Simulation summary

[r²SCAN] InAlB2N4 in Pm, +3% biaxial strain in the (010) plane, other dimensions held: mean nearest-neighbour distance = 1.640 Å, distance from boron to the closest atom in its first coordination shell = 1.482 Å, first-shell B bond distance (max.) = 1.550 Å
[PBE0] rhombohedral ScBi₂FeO₆ in R3, no. 146, +2% biaxial strain parallel to (0001): net magnetic moment μ = 0.50 μB/atom
[GGA-PBEsol] ZrRuN2 in R-3m, +1.2% shear strain between [0001] and [1-100]: mean nearest-neighbour distance = 2.163 Å, distance from ruthenium to the closest atom in its first coordination shell = 2.139 Å, first-shell Ru bond distance (max.) = 2.154 Å
[MACE-MPA-0 (machine-learned potential)] NbVO4 in Cmmm: average volume per atom = 11.6 Å³ per atom